formula; symmetry; case; method; result; measured
Ba2ZnAsN; P21/m, No. 11; -; r²SCAN+rVV10; total magnetic moment per atom 0.0 Bohr magnetons per atom; -
monoclinic GaTe(20-1) surface; C2/m, No. 12; -; r²SCAN+rVV10; ionization potential (IP) 5.2 eV; GaTe (C2/m): ionisation energy = 4.95 eV
BaBe3O4; P-62c, No. 190; start: HSE06; GW (G0W0@HSE06); computed energy gap 7.2 eV; -
La3Pb; Pm-3m, No. 221; -; DFT (PBE); cell volume per atom 33 A^3/atom; -
MoB2P4; P63/mmc, No. 194; -; r2SCAN meta-GGA; heat of formation -0.5 eV atom⁻¹; -
CsTlF2; P21/m, No. 11; -; DD-RSH-CAM with spin-orbit coupling; computed energy gap 6.1 eV; -
Ge:Ga,Sn grown at 900 °C with [Ga] = 10^20.22 cm⁻³ and [Sn] = 10^20.3 cm⁻³; -; -; VASP (PBEsol with hybrid band edges); "log₁₀ of the valence-band hole concentration in cm⁻³ 20.22; log10(compensating charge concentration [cm^-3]) 14.09; μ − μ_sat -0.313 eV"; -
Rh on 3-plane AlP on Ge(110); -; -; our DFT code (r²SCAN); Schottky barrier to the conduction band 0.952 eV; -
PdTl(221) surface; Pm-3m, No. 221; -; r²SCAN+rVV10; surface energy γ 0.9 J m⁻²; -
NaNbSeS; P63mc, No. 186; -; r²SCAN+rVV10; heat of formation -1.3 eV atom⁻¹; -
−0.9%-strained InSb with one Tl atom knocked off its site; -; -; PBEsol Born-Oppenheimer dynamics; E_d 5.57 eV; -
Ru: the Ru(0001) surface with 4 Cl added, structure 42539f; -; -; our DFT code (PBEsol); relative energy (starting structure = 0) -3.22 eV; -
LaPtAgSn2; P4/nmm; -; DFT (PBEsol); heat of formation -0.7 eV atom⁻¹; -
CrSi2-type NbGe2; -; interstitial He; r2SCAN meta-GGA; "interstitial helium binding energy -3.63 eV; ΔV on adding one He atom 11.4 Å^3; change in the cell's net magnetic moment due to a single helium interstitial 0.00 Bohr magnetons"; -
2:1 mixed OH/NC monolayer on Si(111); -; -; DFT (PBEsol); E_graft -0.492 eV per site; -
rutile SnO2(110) surface; -; -; r2SCAN meta-GGA; ionization potential (IP) 7.7 eV; SnO2 (P42/mnm): ionisation energy = 8.6 eV